First-principles data

According to GGA-PBE, the neutral point defect V_Ga (site 2 of 3) in AlGa₃As₂Sb₂ (space group Pmm2) (32-atom supercell) has an average displacement of first-nearest-neighbor atoms away from the defect site of -0.285 Å and a maximum host-atom displacement Δr_max of 0.475 Å.

According to r²SCAN, the neutral point defect V_O in NaCl-type strontium monoxide (32-atom supercell) has an average displacement of first-nearest-neighbor atoms away from the defect site of 0.063 Å and a maximum host-atom displacement Δr_max of 0.063 Å.

According to PBE+D3(BJ), the neutral point defect V_Nb in MoNbSSe₃ (space group P3m1) (24-atom supercell) has an average displacement of first-nearest-neighbor atoms away from the defect site of 0.035 Å and a maximum host-atom displacement Δr_max of 0.142 Å.

At the GGA-PBEsol level, a neutral As vacancy in gray As (space group R-3m) (32-atom cell) shows an average displacement of first-nearest-neighbor atoms away from the defect site of -0.121 Å and a maximum host-atom displacement Δr_max of 0.121 Å.

According to GGA-PBEsol, the neutral point defect V_As (site 1 of 3) in ordered InP₀.₂₅As₀.₇₅ (space group R3m) (32-atom supercell) has an average displacement of first-nearest-neighbor atoms away from the defect site of -0.188 Å and a maximum host-atom displacement Δr_max of 0.330 Å.

At the GGA-PBEsol level, a neutral Si-on-W antisite in NbW2Si6 (space group C222) (36-atom cell) shows an average displacement of first-nearest-neighbor atoms away from the defect site of 0.007 Å and a maximum host-atom displacement Δr_max of 0.213 Å.

At the GGA-PBEsol level, the neutral point defect V_B in NiCo₃B₂ (space group Cmmm) (36-atom supercell) shows an average displacement of first-nearest-neighbor atoms away from the defect site of -0.012 Å and a maximum host-atom displacement Δr_max of 0.037 Å.

At the GGA-PBEsol level, a neutral O vacancy (next to 1 Cd and 3 Ga) in MgCdGa4O8 (space group F-43m) (28-atom cell) shows an average displacement of first-nearest-neighbor atoms away from the defect site of -0.130 Å and a maximum host-atom displacement Δr_max of 0.595 Å.

At the r2SCAN+D3(BJ) level, the neutral point defect Ti_Nb in TiNbS₄ (space group P6̄m2) (24-atom supercell) shows an average displacement of first-nearest-neighbor atoms away from the defect site of -0.025 Å and a maximum host-atom displacement Δr_max of 0.076 Å.

At the PBE+D3(BJ) level, a neutral S vacancy (site 2 of 4) in WMoS4 (space group Pm) (36-atom cell) shows an average displacement of first-nearest-neighbor atoms away from the defect site of -0.018 Å and a maximum host-atom displacement Δr_max of 0.094 Å.

At the GGA-PBEsol level, the neutral point defect Co_Al in CoAl (cobalt monoaluminide) (space group R3̄m) (32-atom supercell) shows an average displacement of first-nearest-neighbor atoms away from the defect site of -0.049 Å and a maximum host-atom displacement Δr_max of 0.079 Å.

At the GGA-PBEsol level, the neutral point defect V_B in AlB₃P₄ (space group P4̄3m) (32-atom supercell) shows an average displacement of first-nearest-neighbor atoms away from the defect site of -0.016 Å and a maximum host-atom displacement Δr_max of 0.283 Å.

According to GGA-PBEsol, the neutral point defect Sb_Al in AlGa₂P₂Sb (space group P3m1) (24-atom supercell) has an average displacement of first-nearest-neighbor atoms away from the defect site of 0.209 Å and a maximum host-atom displacement Δr_max of 0.277 Å.

At the GGA-PBEsol level, a neutral Ti vacancy (site 3 of 3) in Ti6InAlC2 (space group P4/mmm) (30-atom cell) shows an average displacement of first-nearest-neighbor atoms away from the defect site of -0.062 Å and a maximum host-atom displacement Δr_max of 0.072 Å.

According to GGA-PBE, a neutral As-on-Zn antisite in Zn4ZrP2As2 (space group P4/mmm) (36-atom cell) has an average displacement of first-nearest-neighbor atoms away from the defect site of 0.071 Å and a maximum host-atom displacement Δr_max of 0.200 Å.

According to PBE+D3(BJ), the neutral point defect V_Ge in GeS₂ (germanium disulphide) (space group P4₂/nmc) (24-atom supercell) has an average displacement of first-nearest-neighbor atoms away from the defect site of -0.306 Å and a maximum host-atom displacement Δr_max of 1.712 Å.